Q: What does r2SCAN + Kubo-Greenwood on PBEsol geometries give for nitrogen atoms inserted at random interstitial positions in orthorhombic nickel monosilicide (Pnma) (concentration of 3.1 per 100 host sites, no thermal vibrations, isotropic average) (remark: not checked against measurements; over 15% unsure, as the sampled cells differ; a cell changed shape, which a film might not allow)?
A: The ρ_0 is 62.3 μΩ-cm and the residual resistivity per unit defect concentration is 20 μΩ cm per % of sites.

Task: estimate the PBEsol + Kubo-Greenwood result for Al lattice sites left vacant at random in tetragonal zirconium trialuminide (I4/mmm) (D023 phase, concentration of 16% on the Al sublattice, or 12.0 per 100 total lattice sites, no thermal vibrations, isotropic average) (remark: not checked against measurements; a cell changed shape, which a film might not allow; not fully relaxed).
Answer: ρ_0 172 μΩ-cm and residual resistivity per unit defect concentration 14 μΩ cm per % of sites

Q: What does PBEsol + Kubo-Greenwood give for Sc lattice sites left vacant at random in cubic scandium trialuminide (Pm-3m) (concentration 48% on the scandium sublattice, 12.0 per 100 sites overall, frozen ions, orientationally averaged) (remark: not checked against measurements)?
A: The ρ_0 is 70.9 μΩ-cm and the residual resistivity per unit defect concentration is 5.9 μΩ cm per % of sites.

Task: estimate the r2SCAN + Kubo-Greenwood on PBEsol geometries result for randomly placed interstitial C atoms in NiSi2 (Fm-3m) (2.9 per 100 lattice sites, atoms at rest, averaged over directions) (remark: not checked against measurements; over 15% unsure, as the sampled cells differ; many defects may have changed form on relaxing).
Answer: ρ_0 71.6 μΩ-cm and residual resistivity per unit defect concentration 25 μΩ cm per % of sites

Task: estimate the PBEsol + Kubo-Greenwood result for randomly distributed Mo_Al substitutional defects in cubic ruthenium aluminide (Pm-3m) (concentration 24% on the aluminum sublattice, 11.8 per 100 sites overall, frozen ions, orientationally averaged) (remark: not checked against measurements).
Answer: ρ_0 135 μΩ-cm and residual resistivity per unit defect concentration 11 μΩ cm per % of sites

Task: estimate the r2SCAN + Kubo-Greenwood on PBEsol geometries result for randomly distributed B_Si substitutional defects in orthorhombic titanium disilicide (Fddd) (concentration 9% on the silicon sublattice, 6.2 per 100 sites overall, frozen ions, orientationally averaged) (remark: not checked against measurements).
Answer: ρ_0 19.0 μΩ-cm and residual resistivity per unit defect concentration 3.1 μΩ cm per % of sites

Task: estimate the LDA + Kubo-Greenwood on PBEsol geometries result for randomly placed B atoms on Si sites in MoSi2 (I4/mmm) (5.8 per 100 lattice sites, or 9% of the Si sites, atoms at rest, averaged over directions) (remark: not checked against measurements; over 15% unsure, as the sampled cells differ; the extrapolation to zero broadening is over 20% unsure; the host has few or slow carriers, so it may be off severalfold).
Answer: ρ_0 40.6 μΩ-cm and residual resistivity per unit defect concentration 7.0 μΩ cm per % of sites

Q: What does r2SCAN + Kubo-Greenwood on PBEsol geometries give for randomly distributed Ni_Al substitutional defects in trigonal Al3Ni2 (P-3m1) (concentration 10% on the aluminum sublattice, 6.0 per 100 sites overall, frozen ions, orientationally averaged) (remark: not checked against measurements)?
A: The ρ_0 is 57.2 μΩ-cm and the residual resistivity per unit defect concentration is 9.5 μΩ cm per % of sites.

Q: What does PBEsol + Kubo-Greenwood give for randomly distributed Al_Zr substitutional defects in cubic zirconium mononitride (Fm-3m) (concentration 6% on the zirconium sublattice, 2.9 per 100 sites overall, frozen ions, orientationally averaged) (remark: not checked against measurements)?
A: The ρ_0 is 12.3 μΩ-cm and the residual resistivity per unit defect concentration is 4.3 μΩ cm per % of sites.

Task: estimate the LDA + Kubo-Greenwood on PBEsol geometries result for a-Cu65N35 (static configuration from a melt quench) (remark: the same calculation in r2SCAN missed its lab check on glasses; the cells have too few levels near the Fermi level for a sure extrapolation; the true value may be far higher, owing to localization; some light atoms bonded to each other; partly a metal with trapped N2 molecules; its elements have begun to separate, so it may depend on the cell's size; not fully relaxed; a learned potential made the glass).
Answer: zero-temperature resistivity 777 μΩ-cm

Q: What does r2SCAN + Kubo-Greenwood on PBEsol geometries give for randomly distributed Cu_Al substitutional defects in cubic rhodium aluminide (Pm-3m) (concentration 12% on the aluminum sublattice, 6.1 per 100 sites overall, frozen ions, orientationally averaged) (remark: not checked against measurements; the extrapolation to zero broadening is over 20% unsure)?
A: The ρ_0 is 35.0 μΩ-cm and the residual resistivity per unit defect concentration is 5.7 μΩ cm per % of sites.

Q: What does PBEsol + Kubo-Greenwood give for randomly distributed Al_Lu substitutional defects in cubic LuAl3 (Pm-3m) (concentration 23% on the lutetium sublattice, 5.8 per 100 sites overall, frozen ions, orientationally averaged) (remark: not checked against measurements)?
A: The ρ_0 is 42.9 μΩ-cm and the residual resistivity per unit defect concentration is 7.4 μΩ cm per % of sites.